Calculated properties

NaGeAs [R3m], on the lattice of NaGeP / r²SCAN / mean nearest-neighbour (NN) spacing: 2.634 Å / average distance from the As site to its 3 nearest neighbors: 2.449 Å
Cd2C3 [C2/m], on the lattice of Mg2C3 / r²SCAN / mean nearest-neighbour (NN) spacing: 1.687 Å / average distance from the Cd site to its 6 nearest neighbors: 2.369 Å